When W (Im-3m) is calculated with DFT (PBE), the Poisson's ratio (Hill average) is 0.290, the longitudinal speed of sound in a polycrystal is 5.150 km/s, the transverse speed of sound in a polycrystal is 2.801 km/s and the elastic Debye temperature is 368.2 K. In experiments on it, the Poisson's ratio is 0.29 (wire), the longitudinal speed of sound is 5183 m/s, or 5.183 km/s, the transverse speed of sound is 2890 m/s (298 K, annealed) and the Debye temperature is 315 K (bcc, calorimetric).
We ran DFT (PBE) on zinc-blende CdSe (F-43m) and found that its Poisson's ratio (Hill average) is 0.349, its longitudinal speed of sound in a polycrystal is 3.507 km/s, its transverse speed of sound in a polycrystal is 1.690 km/s and its elastic Debye temperature is 182.9 K. In experiments on CdSe (P63mc), the Poisson's ratio is 0.37, the longitudinal speed of sound is 3.86 km/s (single crystal, 300 K, piezoelectrically active mode) and the Debye temperature is 181 K. In experiments on CdSe (hexagonal, class 6mm, P63mc), the transverse speed of sound is 1540 m/s (piezoelectrically stiffened shear mode v4D).
We ran DFT (PBE) on Ba-I and found that its Poisson's ratio (Hill average) is 0.233. In experiments on it, the Poisson's ratio is 0.28 (bcc, polycrystal, derived from measured elastic moduli).
We ran DFT (PBE) on tetragonal CoAu (P4/mmm, No. 123) and found that its Poisson's ratio (Hill average) is 0.350, its longitudinal speed of sound in a polycrystal is 3.969 km/s, its transverse speed of sound in a polycrystal is 1.908 km/s and its elastic Debye temperature is 261.3 K.